Computed values

Calculations on Cl2F2KV (P4/mmm) with MACE-MPA-0 (machine-learned potential) yield a volume of 22 Å³ per atom.
Calculations on HfIn5Rh (P4/mmm) (at 1 gigapascals) with LDA yield a density of states within about 0.2 eV of the Fermi level of 0.404 states/eV per atom.
With PBEsol, we obtain for LuO2Rb (R-3m) a calculated smallest direct gap of 0.577 eV.
With r2SCAN, we obtain for Ga2AlAs3 (Cmc21) (-1.5% uniaxial strain along [100]) an energy relative to the unstrained cell of 2.093 meV/atom and a uniaxial stress, positive in tension of -1.906 GPa.
With PET-OMat-S (machine-learned potential), we obtain for AuPd2NiSn2 (P3m1) a shear modulus (Hill average) of 19.73 GPa, a Young's modulus (Hill average) of 56.20 GPa, an elastic constant C11 of 172.9 GPa, an elastic constant C12 of 121.0 GPa, an elastic constant C13 of 93.36 GPa and an elastic constant C33 of 156.2 GPa.
Calculations on La2NiLiSi4 (Amm2) with PET-OMat-S (machine-learned potential) (remark: without LO-TO splitting) yield a highest zone-center phonon frequency of 527 cm⁻¹.
Calculations on NbTa5 (P-3m1) (under uniaxial strain of +1.5% in the [0001] direction, other dimensions fixed) with r2SCAN yield a mean distance to the nearest neighbour of 2.859 Å, a shortest distance from Nb to its first shell of neighbours of 2.861 Å and a longest distance from Nb to its first shell of neighbours of 2.900 Å.
Calculations on CuIrMoW (Pmm2) (at 10 gigapascals) with r2SCAN yield a lattice constant a of 2.700 Å, a lattice constant b of 4.331 Å, a lattice constant c of 4.754 Å, a density of 16.00 g/cm³, a mean distance to the nearest neighbour of 2.663 Å and a shortest distance from Ir to its first shell of neighbours of 2.650 Å.
Calculations on HfPbRb2Se4 (P-1) (P-1 configuration) with evGW0@r2SCAN yield a calculated band gap of 2.7 eV.
With SCAN, we obtain for HgZnO2 (R-3m) (-1.6% biaxial strain in the (10-10) plane) (remark: doubtful: a label or description may not fit the structure that was computed) a mean electron effective mass of 0.39 electron masses.
With HSE06, we obtain for Zn8S6TeSe (Pm) a calculated smallest direct gap of 1.738 eV.
With HSE12, we obtain for Al2C3Ti5 (R-3m) (biaxially strained by +2% in the (11-20) plane, cell otherwise fixed) a density of states within about 0.2 eV of the Fermi level of 0.214 states/eV per atom.
With PBEsol0, we obtain for CaNb2O6 (C2/m) a calculated smallest direct gap of 5.973 eV.
With r2SCAN, we obtain for Al2Mg6Sr (P4/mmm) (-0.75% (001) biaxial strain) an energy relative to the unstrained cell of 0.533 meV/atom and a mean in-plane stress, positive in tension of -0.468 GPa.
Calculations on CuNi6Ru (P4/mmm) with r2SCAN yield a volume of 11 Å³ per atom.
With SevenNet-0 (machine-learned potential), we obtain for Al4CoCuW2 (R-3m) an elastic constant C11 of 159.7 GPa, an elastic constant C12 of 129.4 GPa, an elastic constant C13 of 122.2 GPa, an elastic constant C33 of 196.1 GPa and an elastic constant C44 of 10.63 GPa.
Calculations on Hf2Pt6B (Fm-3m) with HSE06 yield a density of states within about 0.2 eV of the Fermi level of 0.571 states/eV per atom.
Calculations on B5N4As (Imm2) with PET-MAD-S 1.6 (machine-learned potential) yield a bulk modulus of 291 GPa.
Calculations on Au5Fe2Si (Pbam) (lattice fixed to that of Fe2Rh5Si) with r2SCAN yield a net magnetic moment of 0.7 μB per atom.
Calculations on CsRbSn2O3 (R-3m) with HSE06 yield a formation energy of -1.4 eV per atom.
With r2SCAN+SOC, we obtain for MgSn3Sr2 (Cm) a volume of 31 Å³ per atom.
With HSE06, we obtain for tetragonal AgInSe2 (+2.4% [001] uniaxial strain) a lattice constant a of 6.103 Å, a lattice constant c of 12.18 Å, a density of 5.571 g/cm³, a mean distance to the nearest neighbour of 2.625 Å, a shortest distance from Se to its first shell of neighbours of 2.609 Å and a longest distance from Se to its first shell of neighbours of 2.674 Å. Experiment gives unstrained AgInSe2 (chalcopyrite, I-42d) a = 6.102, c = 11.69 Å (298 K) and a density of 5.81 g/cm³ (X-ray).
With PBEsol, we obtain for HgPbF6 (P-3) a formation energy of -1.6 eV per atom.
With r2SCAN, we obtain for PtS4Sn (P-4m2) (+2% [001] uniaxial strain) an energy relative to the unstrained cell of 1.566 meV/atom and a uniaxial stress, positive in tension of 1.196 GPa.